Compound & Case & Method & E$_{strained}$ − E$_{unstrained}$ [meV per atom] & Mean biaxial stress (tension positive) [GPa] \\
\hline
β′-TaRu & (100) in-plane biaxial strain of +1% & MACE-MPA-0 (machine-learned potential) & 3.368 & 3.476 \\